Within DFT-r2SCAN, the V_Ir⁰ defect in cubic CaH6IrNa (F-43m) (72-site supercell, all Δμ = 0 relative to the elemental phases) is found to have a defect formation energy of 9.43 eV. Within PET-OMat-S (machine-learned potential), a neutral Fe-on-Si antisite in Zr3FeAl3Si2 (P31m) (27-atom cell, from the pure elements) is found to have a defect formation energy of 1.23 eV. The Te_As⁰ defect in tetragonal AsCuIn2Te2 (I-4m2) (30-site supercell, all Δμ = 0 relative to the elemental phases) was studied in PBEsol+D3(BJ) (remark: doubtful: it includes the strain energy of another functional's geometry), where its defect formation energy equals 0.31 eV. The V_S⁰ defect (site 1 of 3) in monoclinic GeLi2S4Sn (Cm) (32-site supercell, all Δμ = 0 relative to the elemental phases) was studied in DFT-PBEsol, where its defect formation energy equals 1.74 eV. Within DFT-HSE06, a neutral Hg vacancy in CaHg2 (P6/mmm) (36-atom cell, Hg-rich) (remark: doubtful: it includes the strain energy of another functional's geometry) is found to have a defect formation energy of 1.18 eV. Within DFT-HSE06, the H_i⁰ defect in rhombohedral Pd3RhTe6 (R3) (30-site supercell, all Δμ = 0 relative to the elemental phases) (remark: doubtful: it includes the strain energy of another functional's geometry) is found to have a defect formation energy of 0.63 eV. A neutral Se interstitial in WMo3SSe7 (P3m1) (36-atom cell, from the pure elements) was studied in DFT-HSE06 (remark: doubtful: it includes the strain energy of another functional's geometry), where its defect formation energy equals 2.27 eV. Within r2SCAN+D3(BJ), the V_Hf⁰ defect in monoclinic HfS2Se2Zr (P2_1/m) (24-site supercell, all Δμ = 0 relative to the elemental phases) is found to have a defect formation energy of 6.79 eV. A neutral Ir-on-Zr antisite (14-fold site) in ZrIr (P21/m) (32-atom cell, Ir-rich) was studied in PET-OMAD-S (machine-learned potential), where its defect formation energy equals 0.50 eV. The V_Li⁰ defect in trigonal AcLi2NaP2 (P-3m1) (54-site supercell, all Δμ = 0 relative to the elemental phases) was studied in OFR2 (remark: doubtful: it includes the strain energy of another functional's geometry), where its defect formation energy equals 1.70 eV. A neutral Rb-on-K antisite defect in K1 Nb1 O4 Rb2 (I4̄2m) (supercell size: 32 atoms, reference: pure elements) was studied in MACE-MPA-0+D3(BJ) (machine-learned potential), where its defect formation energy equals 0.04 eV. Within DFT-HSE06, a neutral Hf vacancy (15-fold site) in Hf3Co (Cmcm) (24-atom cell, Co-rich) (remark: doubtful: it includes the strain energy of another functional's geometry) is found to have a defect formation energy of 2.96 eV.